We ran r2SCAN+SOC + Boltzmann transport with a constant mean free path on copper germanium sulphide (Cu₂GeS₃) in Imm2 (r2SCAN structure, axes a < c < b) (remark: not checked against measurements; its Fermi surface is small, so slight doping could change this greatly; it has a gap, or nearly one, in some functional, so may be no metal) and found that its Δρ_⊥/ρ_0 (orbital, averaged over three axes, Bλ = 100 T·nm) is 4.1 %, its Δρ_⊥/ρ_0 (orbital, averaged over three axes, Bλ = 1000 T·nm) is 190 %, its orbital magnetoresistance with field parallel to current (average of three axes, B times mean free path = 100 T nm) is 0.21 % and its orbital magnetoresistance with field parallel to current (average of three axes, B times mean free path = 1000 T nm) is 2.2 %.
We ran r2SCAN meta-GGA on Mo in Im-3m (in tension along [111], other stresses relaxed) (remark: this method missed its lab check; in r2SCAN an instability sets in before the peak) and found that its ideal tensile strength (first maximum of the true stress) is 32.2 GPa and its σ_ideal/E is 0.120.
When gaseous Y(OH)2 (name: dihydroxoyttrium) is calculated with ωB97M-V//ωB97X-D3(BJ), the proportion of Y 5s character in the vertically ionised molecular orbital is 72 %, the proportion of Y 4d character in the vertically ionised molecular orbital is 13 %, the fraction of the vertically ionized orbital outside the occupied free-atom shells is 13 % and the root-mean-square orbital radius r_rms of the electron removed by vertical ionization is 2.1 Å.
We ran r2SCAN+rVV10 on the reaction Ga* + 3 F* + TMEDA(g) → Ga vacancy + GaF3(TMEDA)(g) (TMEDA = tetramethylethylenediamine) at a top Ga atom (originally bonded to 3 F and 2 O) on fluorinated β-Ga2O3(010), with 11.6 F per nm² (1.37 nm² cell) (remark: not checked against measurements; the surface is metastable, as it has a lower form) and found that its overall reaction energy per atom removed is 2.61 eV.
When a surface Al atom (bonded to 3 N, and to N of the adsorbate; 0.1 Å above the adsorbate-free surface's top heavy atom) beside intact adsorbed SiMe3(NMe2) on clean AlN(10-10) slab (coverage 1.08 per nm²) is calculated with r2SCAN on r2SCAN+rVV10 geometries (remark: at best metastable, as a reacted form is lower), the Bader effective charge of aluminum in the ground state is 2.40 e and the Al Bader charge (core-hole state, incl. hole charge) is 2.65 e.
We ran DFT (PBEsol) on the band of the antisymmetric deformation of SiH3 bonded to Si (2 modes per cell) at the reacting site after the step SiH4(g) → SiH3* + H* (at an adatom and the nearest rest atom (bare Si and bare Si)) on clean Si(111)-2×2 with adatoms (1.5 nm² cell) (remark: the product may have lower forms) and found that its harmonic band position averaged over modes with intensities as weights is 882 cm⁻¹.
We ran PBE0-D3(BJ) on gaseous SH and found that its permanent dipole moment is 0.78 D, its E(HOMO) is -7.46 eV, its calculated HOMO–LUMO gap is 2.97 eV, its E_ZPE is 16.2 kJ mol⁻¹ and its S°(298 K) is 195 J/(mol K).
We ran ωB97X-D3(BJ) on gaseous GaMe(NMe2)2 (name: bis(dimethylamido)(methyl)gallium) and found that its Hirshfeld charge on Ga is 0.53 e, its sum of Hirshfeld atomic charges over the CH3 ligand is -0.14 e and its Hirshfeld charge per dimethylamido ligand is -0.19 e.
When the reaction Ti(CH2)* → Ti* + CH2* on Si-terminated C54-TiSi2(111) is calculated with rev-vdW-DF2 (remark: this method missed its lab check; the saddle has no imaginary mode on a rigid slab), the activation energy (E_a) relative to the adsorbed reactant state is 0.82 eV.
When the reaction Rh(hfac)(CO)2(g) + CH3CH(CH3)OH(g) → Rh(s) + 1/2 Hhfac(g) + CH3C(CH3)O(g) + CHF3(g) + 1/4 C2H4(g) + 3 CO(g) (Hhfac: hexafluoroacetylacetone (enol), hfac: hexafluoroacetylacetonate) is calculated with r2SCAN+rVV10//rev-vdW-DF2 (remark: this method missed its lab check, putting depositions too far uphill), the ZPE-uncorrected reaction energy (electronic energies only) is 2.71 eV, the Gibbs free energy change at 200 °C for gaseous reactants and products each at 1 bar is -0.46 eV, the Gibbs free energy change at 300 °C for gaseous reactants and products each at 1 bar is -1.06 eV and the Gibbs free energy change at 400 °C for gaseous reactants and products each at 1 bar is -1.65 eV.
When single Ti atom on S-deficient freestanding monolayer 1T-ZrS₂, one S atom removed from the top surface (at the transition state for passing through) is calculated with r2SCAN+rVV10, the energy required to deform the sheet is 3.83 eV.
We ran HSE06 ΔSCF on r2SCAN geometries on an In atom (neighbours O at 2.10, 2.16, 2.17 and 2.21 Å; H at 1.81 Å; nearest metal In at 3.26 Å; 1.81 Å from the defect) at an O vacancy holding two H (charge 0; as two H on metals; the missing O was bonded to 2 In, 1 Ga and 1 Zn; nearest metals Zn at 1.9 Å, Ga at 2.1 Å, In at 2.5 Å, In at 3.1 Å and In at 3.6 Å) in amorphous In-Ga-Zn oxide (In:Ga:Zn = 3:2:1) (remark: not checked against measurements; a learned potential made the glass) and found that its In 3d core-level shift (CLS) from the mean In binding energy in the pristine film is -0.26 eV.
We ran r2SCAN meta-GGA on an extra Mo atom in amorphous Si4O5N2 (Fermi level at mid-gap) (remark: not checked against measurements; a learned potential made the glass; no lower charge was tried) and found that its energetically favoured charge state is 0.00 e.
When the elementary step Me-amd_ads + H₂O_ads → HMe-amd_ads + OH_ads on the (0001) facet of Ru (HMe-amd: N,N'-dimethylacetamidine, Me-amd: N,N'-dimethylacetamidinate) is calculated with rev-vdW-DF2 (remark: not checked against measurements), the energy change of the surface reaction, each species adsorbed on its own is -0.18 eV.
We ran PBEsol ΔSCF on r2SCAN+rVV10 geometries on a Cl atom (in Cl3Hf; bonded to Hf; accepting an H bond from O; Cl-Hf 2.40 Å; one of 2 alike) of the adsorbed product of the step O-H* + HfCl4 → O-HfCl3* + HCl on hydroxylated alpha-phase Al₂O₃ (0001) with 15.3 × 10¹⁴ bridging OH groups per cm² (coverage 0.73 per nm²) (remark: not checked against measurements; the product may have lower forms) and found that its Cl 2p3/2 binding energy shift relative to Cl bonded to Hf in gas-phase HfCl₄ is -3.24 eV.
We ran ωB97M(2)//PBE0-D3(BJ) on the gas-phase reaction Pd(CO)4 → Pd(CO)3 + CO (remark: not checked against measurements) and found that its BDE_298 is 51.6 kJ mol⁻¹.
When a Zn atom (bonded to 4 O; 2.77 Å from the defect) at interstitial H (charge +1; as a hydroxyl; nearest metals In at 2.4 Å, In at 2.6 Å, Zn at 2.8 Å, Zn at 2.8 Å and Ga at 2.8 Å) in a-InGaZnO₄ (cooling rate 270 K/ps) is calculated with r2SCAN meta-GGA (remark: not checked against measurements; a learned potential made the glass; without the cell's charged background, about 0.2 eV higher per unit of positive charge; with the core hole its sign may differ), the initial-state Zn 1s core-level binding energy shift relative to the Zn average in the defect-free film is -0.01 eV and the initial-state Zn 1s core-level shift (CLS) from the same atom's binding energy in the pristine structure is 0.21 eV.
We ran HSE06 hybrid DFT on interstitial Fe in beta-MoSi2 in P6222 (remark: an unsure finite-size correction; a lower state may be missing; less sure for a partly filled d or f shell; this method missed its lab check) and found that its (−2/−1) double acceptor level above the valence band is 0.22 eV and its (−2/−1) double acceptor level below the conduction band is 0.32 eV.
When the reaction OH* + pyrrole → NC4H4* + H2O on amorphous SiO2 with 4.1 OH per nm² (1.45 nm² cell, gas at 10 Pa) is calculated with transition-state theory on r2SCAN+rVV10 (remark: this method missed its lab check on sticking probabilities; an approximate top, which may be no true saddle; one patch of a glass that a learned potential made; the adsorbed and transition states count from slightly different forms of the surface; the slab has a lower form), the Arrhenius activation energy of the surface reaction starting from the adsorbed state at 250 °C is 1.59 eV, the log₁₀ of the Arrhenius prefactor for the surface reaction starting from the adsorbed state, in s⁻¹, at 250 °C is 11.6 and the log10 of the forward rate constant from the adsorbed state (s⁻¹) at 250 °C is -3.7.
When CF₄ on fluorinated m-HfO₂(001) (7.6 bridging F/nm²) (coverage 0.95 per nm², intact) is calculated with r2SCAN+rVV10 (remark: not checked against measurements; one of several forms of this termination; the surface is metastable, as it has a lower form), the electronic adsorption energy ΔE_ads, exothermic negative is -0.42 eV.
We ran DFT-LDA on polar orthorhombic (Pca21) ZrO2 with Bi on 6.25% of the cation sites and compensating vacancies on 1.56% of the O sites (stress-free, one quasi-random Zr30Bi2O63 cell, single domain, axis 1 the long one and 3 along the polarization as counted from fluorite) (remark: not checked against measurements) and found that its stiffness coefficient C44 is 82 GPa, its stiffness coefficient C55 is 83 GPa and its stiffness coefficient C66 is 114 GPa.
We ran transition-state theory on HSE06-D3(BJ)//r2SCAN+rVV10 on the reaction O-H* + Ru(EtCp)2 → O-Ru(EtCp)* + EtCpH (Ru(EtCp)2 = bis(ethylcyclopentadienyl)ruthenium) on 4H-SiC(0001) slab with every top-layer silicon atom terminated by one OH group (0.98 nm² cell, gas at 10 Pa) (remark: r2SCAN+rVV10 missed its lab check on sticking probabilities; a higher saddle may lie on the way; crowded by its periodic images; on the hexagonally stacked one of this polytype's two terraces; the saddle covers only part of the step) and found that its Arrhenius activation energy of the surface reaction starting from the adsorbed state at 250 °C is 3.02 eV, its log10 of the forward rate constant from the adsorbed state (s⁻¹) at 250 °C is -17.6, its lg(k_rev/s⁻¹), T = 250 °C is 10.2 and its base-10 logarithm of the reactive sticking coefficient, 250 °C is -28.1.
When SiH surface species on a NbSi₂(10-12) slab with silicon termination is calculated with rev-vdW-DF2, the minimum Si-Si bond length between adsorbate and surface is 2.42 Å, the closest Si(ads)–Nb(surf) contact is 2.69 Å and the d(Si–H) in the adsorbate is 1.50 Å.
When the polar dissociation of an isolated TaO₂Cl molecule to TaOCl⁺ and O⁻ by electron impact is calculated with r2SCAN-D4//ωB97X-D3(BJ) (remark: not checked against measurements), the 0 K thermochemical threshold energy is 13.46 eV.
We ran RPBE on rescaled rev-vdW-DF2 geometries on Hf substituting for one Al atom in the outermost atomic layer of Al-terminated RuAl(100) (remark: the same calculation in rev-vdW-DF2 missed its lab check on pure metals) and found that its Hf-for-Al substitution energy vs. solid hafnium and aluminum is -0.12 eV and its E_seg (vs. equivalent site 5.8 Å deep, negative when this site is preferred) is 0.26 eV.
When the reactant complex of the gas-phase ligand exchange AlH(CH3)2 + SiH2Cl2 → Al(CH3)2Cl + SiH3Cl (singlet) is calculated with ωB97X-D3(BJ), the Si-H internuclear distance for the bond formed in going from reactants to products is 2.33 Å and the Mayer bond index of the Si-H bond that the reaction creates is 0.16.
We ran LAK on r2SCAN geometries on an In atom (bonded to 5 O; 3.12 Å from the defect) at interstitial H (charge +1; as a hydroxyl; nearest metals In at 2.6 Å, In at 2.6 Å, In at 2.7 Å, In at 3.1 Å and In at 3.3 Å) in amorphous InGaZnO_x (In/Ga/Zn molar ratio 3/1/2) (remark: such values missed their lab check, which had only other elements; a learned potential made the glass) and found that its ¹¹⁵In C_Q is -361 MHz.
When the reaction CH2CHCH2* → CH2CHCH* + H* on Al/Ir-terminated IrAl(110) is calculated with RPBE//rev-vdW-DF2 (remark: not checked against measurements), the energy change of the surface reaction, each species adsorbed on its own is 0.29 eV.
When the gas-phase dissociation BH(CO)⁻ → B(CO)⁻ + H is calculated with ωB97M-V//ωB97X-D3(BJ) (remark: not checked against measurements), the 0 K dissociation energy is 3.70 eV.
When a surface Si atom (bonded to 4 Ni and Si, and to N of the adsorbate; 0.2 Å above the adsorbate-free surface's top heavy atom; one of 2 alike) beside reacted N2H4 (split into 2 × NH2 (on Si)) on bare, unpassivated NiSi(010) (space group No. 62, Pnma setting, b shortest) (coverage 0.89 per nm²) is calculated with r2SCAN+rVV10 (remark: the thin slab distorts; the surface is metastable, as it has a lower form; other products may be lower), the shortest Si–Ni bond length is 2.26 Å, the Si-Ni bond length (max) is 2.49 Å, the Si-Si bond distance is 2.49 Å and the substrate–adsorbate bond distance d(Si–N) is 1.71 Å.
When the ligand transfer F* + SiCl4 → Cl* + SiFCl3, which hands Cl to a top Sn atom (originally bonded to 5 O and 1 F) on rutile SnO₂(110) fluorinated to a coverage of 9.3 F atoms/nm² (1.29 nm² cell) is calculated with r2SCAN+rVV10 (remark: sensitive to the slab's thickness), the QTAIM charge of the reacting Sn atom in the transition state is 2.58 e, the QTAIM charge of the reacting F atom in the transition state is -0.84 e, the QTAIM charge of the reacting Si atom in the transition state is 3.05 e and the QTAIM charge of the reacting Cl atom in the transition state is -0.65 e.
We ran r2SCAN-D4/SMD//B3LYP-D4 with 12 explicit outer waters on [Fe(NH₂OH)(H₂O)₅]³⁺(aq) ⇌ [Fe(NH₂O)(H₂O)₅]²⁺(aq) + H⁺(aq) (ligand, in any protonation state: hydroxylamine) (remark: the same calculation in ωB97M-V/SMD missed its lab check; the method's mean absolute error on like measurements is 2.6 log units; a ligand is largely a radical, so the oxidation state is only formal) and found that its acid dissociation exponent at 25 °C is 7.6.